| Crystal | Space group | Case | Theory | Remark | Result |
|---|---|---|---|---|---|
| orthorhombic GaCu₆Sb | Pmm2, orthorhombic | - | PET-OMat-S (machine-learned potential) | - | volume 14 Å³/atom |
| monoclinic NiPdPtCr | P2/m, monoclinic | - | MACE-MPA-0 (machine-learned potential) | not the ground state | shear modulus (Hill average) 74.11 GPa; Young's modulus (Hill average) 194.0 GPa; Poisson's ratio (Hill average) 0.309; longitudinal speed of sound in a polycrystal 4.700 km/s; transverse speed of sound in a polycrystal 2.472 km/s; elastic Debye temperature 340.6 K |
| monoclinic C₅H₆O₂ | P2₁/c, monoclinic | - | PET-OMAD-S+D3(BJ) (machine-learned potential) | - | lowest optical phonon at the zone centre (negative if imaginary) 22.89 cm⁻¹ |
| orthorhombic Sr₃SiO | Pnma, orthorhombic | [010], [001] shear strain component = +4.5% | r2SCAN | - | hole mass (harmonic mean over directions) 0.230 m_e; energy relative to the unstrained cell 5.836 meV/atom; shear stress 1.603 GPa |
| Na2TaBiO6 | R3 | - | r2SCAN | - | volume 12 Å³/atom |
| SnCd4SeTe4 | I4/mmm | on the lattice of SnGe4SeTe4 | r2SCAN | - | mean distance to the nearest neighbour 2.960 Å; mean distance from the Cd site to its 6 nearest neighbours 2.993 Å |
| A15 Nb3Ge | Pm-3n | - | r2SCAN | - | density of states within about 0.2 eV of the Fermi level 1.359 states/eV per atom |
| orthorhombic VTiO₄ | Cmmm, orthorhombic | - | PBEsol | - | volume 10 Å³/atom |